| Formula | System | Method | Energy of the S = 3/2 state relative to the S = 5/2 state [kJ/mol] | Energy of the S = 1/2 state relative to the S = 5/2 state [kJ/mol] |
|---|---|---|---|---|
| gaseous Mn(C17H23)2 (C17H23 has SMILES CC(C)(C)c1c[c-](C(C)(C)C)c2ccccc12) | from the crystal with space group P21/c, 4 formula units per primitive cell | r²SCAN on an unrelaxed geometry taken from a crystal | 92 | 132 |